Calculated properties

## a-InGaZnO4 terminated by OH at an areal density of 6.9 nm⁻², band of the Ti-Cl stretch of Cl bonded to Ti (mixed with the Ti-Cl stretch of Cl bonded to Ga and Ti; Zn-O stretch of OH bonded to two Zn; the lower in wavenumber of 2 such; one mode per cell) at the reacting site after the step O-H* + TiCl4 → O-TiCl3* + HCl, cell area 1.2 nm²
rev-vdW-DF2 results
remark: one small patch, and a learned potential made the glass; the product may have lower forms
average length of the bonds undergoing the stretching vibration: 2.306 Å

## monoclinic hafnium(IV) oxide, substitutional magnesium on the hafnium site paired with the copper interstitial (Mg_Hf–Cu_i), 0 charge state, S = 1/2, symmetry close to C1
DD-PBE0 on HSE06 geometries results
net spin magnetization summed over all Cu sites: 0.65 electrons
net spin magnetization summed over all Hf sites: 0.00 electrons
net spin magnetization summed over all Mg sites: 0.00 electrons
net spin magnetization summed over all O sites: 0.36 electrons

## AlN (aluminium nitride), substitutional boron on the aluminum site paired with a native nitrogen interstitial (B_Al–N_i), charge -1, Cs symmetry, local vibrational mode: the highest of 3, shared by the defect's N and B
RPBE at r2SCAN's lattice results
harmonic frequency: 1174 1/cm

## amorphous Ga-Zn oxide (Ga:Zn = 1:1), Ga atom (bonded to 4 O at 1.81 to 1.88 Å) (the lower in coupling of 2 such), defect-free, quenched sample 5
r2SCAN with semicore states results
remark: such values missed their lab check; a learned potential made the glass
NQCC C_Q for Ga-71: -10.3 MHz

## HCOOH* dissociation into HCO* and OH* on Mo(110) with 1.8 preadsorbed CH2CHCHCH2 per nm², surface cell area 1.12 nm²
harmonic transition-state theory on RPBE//rev-vdW-DF2 results
remark: the layer has a lower arrangement that the search missed; any barrier to entering the layer is left out
log10 of the reactive sticking probability at 300 °C, assuming no blocking by the layer: -1.2

## GaP (gallium monophosphide), substitutional oxygen on the phosphorus site paired with substitutional silicon on the gallium site (O_P–Si_Ga), charge 0, Cs symmetry, local vibrational mode: the 6th highest of 6, in a phonon gap
r²SCAN results
remark: its lab check passed, but had no case like this
Δω_harm (¹⁶O → ¹⁸O at the defect O): -0.5 1/cm
change in harmonic wavenumber when the defect's silicon-28 atom is replaced by silicon-30: -1.4 1/cm

## amorphous indium gallium zinc oxide with an atomic ratio of In:Ga:Zn = 5:1:3, O atom (neighbours Ga at 1.85 Å (which has 4 O), Zn at 2.04 Å (4 O), In at 2.11 Å (5 O), Zn at 2.26 Å (4 O); 3.52 Å from the defect) at an O vacancy (charge +2; the missing O was bonded to 1 In, 1 Ga and 1 Zn; nearest metals Ga at 1.8 Å, Zn at 2.1 Å, In at 2.4 Å, Zn at 3.3 Å and In at 3.4 Å)
LAK on r2SCAN geometries results
remark: such values missed their lab check; a learned potential made the glass
¹⁷O quadrupolar coupling constant C_Q: -2.56 MHz
electric field gradient asymmetry parameter: 0.80

## thermal ALD of NiSi on Ni/Si-terminated NiSi(010) (axes b < a < c) from NiCp2, then SiH3N(CH3)2, doses: 10 Pa for 2 s then 100 Pa for 10 s, with 5 s purges
a mean-field microkinetic model on RPBE//rev-vdW-DF2 (worse than guessing on published processes) results
remark: this model missed its lab check; may include a sideways shift of the top layer, which this method favours; growth from the precursor alone may be false; the model has no sink for the precursor's carbon, so any that stays limits growth; no growth of NiSi; that may be false, as this functional puts deposition too far uphill; not yet steady
net Ni loading per cycle at T = 100 °C: 0.00 atoms/nm²
net Si loading per cycle at T = 100 °C: 0.0065 atoms/nm²
net Ni loading per cycle at T = 300 °C: 0.012 atoms/nm²
net Si loading per cycle at T = 300 °C: 0.024 atoms/nm²